formula & system & method & remark & result \\
\hline
amorphous SiO2 with one OH group to six Si (modelled as Si36O75H6) & one HCl molecule, at one cell's lowest site, centred 2.8 Å from the nearest atom of the undisturbed glass, closest contact H to O 1.86 Å, at rest & r2SCAN+rVV10 & the glass is a bond-switching model & harmonic wavenumber of the guest with the glass held still (highest mode) 2630 cm-1; harmonic wavenumber of the guest with the glass held still (2nd highest mode) 510 cm-1; harmonic wavenumber of the guest with the glass held still (3rd highest mode) 460 cm-1; harmonic wavenumber of the guest with the glass held still (4th highest mode) 110 cm-1; harmonic wavenumber of the guest with the glass held still (5th highest mode) 70 cm-1; harmonic wavenumber of the guest with the glass held still (6th highest mode) 70 cm-1 \\
ordinary-density a-SiO2 constructed with a bond-switching algorithm & one Ar atom, at rest in the lowest-energy site of one cell, centered 2.89 Å from the nearest atom of the pristine glass, shortest contact Ar–O 2.98 Å & r2SCAN+rVV10 & the glass is a bond-switching model & harmonic wavenumber of the guest with the glass held still (highest mode) 120 cm-1; harmonic wavenumber of the guest with the glass held still (2nd highest mode) 60 cm-1; harmonic wavenumber of the guest with the glass held still (3rd highest mode) 50 cm-1 \\
porous OSG low-k dielectric (SiCOH) with Si:CH3 = 3:2 (represented by Si27C18O45H54) & one Ne atom, at rest in the lowest-energy site of one cell, centered 2.98 Å from the nearest atom of the pristine glass, shortest contact Ne–H 2.98 Å & r2SCAN+rVV10 & the glass is a bond-switching model & harmonic wavenumber of the guest with the glass held still (highest mode) 50 cm-1; harmonic wavenumber of the guest with the glass held still (2nd highest mode) 50 cm-1; harmonic wavenumber of the guest with the glass held still (3rd highest mode) 40 cm-1 \\
amorphous silicon oxycarbide with 9% C and no H (modelled as Si42C10O64) & one H2 molecule, at one cell's bottleneck, in a ring of 12 Si, 1 C and 11 O atoms, centred 2.84 Å from the nearest atom of the undisturbed glass, closest contact H to O 2.49 Å, at the transition state & r2SCAN+rVV10 & the glass is a bond-switching model & harmonic wavenumber of the guest with the glass held still (highest mode) 4390 cm-1; harmonic wavenumber of the guest with the glass held still (2nd highest mode) 310 cm-1; harmonic wavenumber of the guest with the glass held still (3rd highest mode) 280 cm-1; harmonic wavenumber of the guest with the glass held still (4th highest mode) 200 cm-1; harmonic wavenumber of the guest with the glass held still (5th highest mode) 150 cm-1 \\